Simulation summary

formula	space group	system	functional	dilute heat of solution of Ge [eV]	enthalpy of solution of Ge at saturation [eV]	Ge impurity relaxation volume Ω_rel [Å^3]
CoNi₃Si₈	Pm3̄m	isolated Ge solute atom	r²SCAN	0.48	0.48	3.4
Co₂₁Sn₂B₆	Fm3̄m	isolated Ge solute atom	r²SCAN	-0.38	-0.18	-5.8
Zr₅BN₄	I4/m	isolated Ge solute atom	r²SCAN	1.76	3.67	15.7
Fe₂Si₃	P3̄m1	isolated Ge solute atom	r²SCAN	0.64	0.64	2.6
FeCo4Ga	C2/m	dilute Ge solute	r²SCAN	-0.15	0.28	0.1
Ti₈N₅	P4̄m2	isolated Ge solute atom	GGA-PBEsol	2.33	3.95	17.8
Hf₅BN₄	I4/m	isolated Ge solute atom	r²SCAN	2.26	3.72	15.4
Hf₆CN₂	P3̄1m	isolated Ge solute atom	GGA-PBEsol	0.70	2.68	12.4
MoRu3	P-6m2	dilute Ge solute	r²SCAN	-0.58	0.04	-1.2
Ta₅Si₃N	P6₃/mcm	isolated Ge solute atom	r²SCAN	0.14	0.14	1.7
Nb₂V₂C₃	C2/m	isolated Ge solute atom	r²SCAN	3.19	4.12	10.1
AlB2-type YSi₂	-	isolated Ge solute atom	r²SCAN	0.16	0.25	4.1